In the lab, CdGeP2 (I-42d) shows a band gap of 1.72 eV (chalcopyrite, 298 K, direct). DD-RSH-CAM gives chalcopyrite CdGeP2 (space group I-42d) a calculated largest eigenvalue gap in the neighborhood of the Fermi level of 1.637 eV and a calculated highest occupied to lowest unoccupied eigenvalue gap of 1.637 eV. r2SCAN+D3(BJ)-ATM gives the (100) surface of RbK2PtO4 (space group I-4m2) (12.7 Å film) (remark: doubtful: it includes the strain energy of another functional's geometry) a surface energy γ of 0.66 J/m². DFT-HSE06 gives MAX-phase Ti₂GaC a calculated band-gap energy of 0.00 eV. HISS predicts that thallium nickelate (space group Pnma) has a mean density of states in a window of roughly ±0.4 eV centred on EF of 0.093 states/eV per atom, a spin polarization P close to the Fermi level of 100 % and a largest local magnetic moment (spin contribution) of 1.279 μB.